With GGA-PBE, we obtain for K6BiSbS8 (Cm) a crystal density of 2.763 g/cm^3, a mean nearest-neighbor separation of 2.721 angstrom, an a-axis lattice constant of 11.55 angstrom, a lattice parameter b of 10.90 angstrom, a c-axis length of 7.844 angstrom and an interaxial angle β in the conventional cell of 90.15 °.
Calculations on the (001) surface of FeCo5 (P2/m) (18.1 Å film) with GGA-PBEsol yield a magnetic moment per atom of 1.80 μB/atom.
Calculations on Cl substituting for S (site 2 of 4) in InGa3S4 (P3m1) (1 in 16) with vdW-DF-cx (remark: doubtful: the moment doesn't fit the electron count, so bands are partly filled on this k-mesh) yield a total spin magnetic moment of the cell of 0.556 Bohr magnetons and a max. atomic spin moment m_s of 0.067 Bohr magnetons.
With GGA-PBEsol, we obtain for W2MoS6O3 (Cmmm) a DOS near E_F (about ±0.4 eV) of 0.311 states/eV per atom.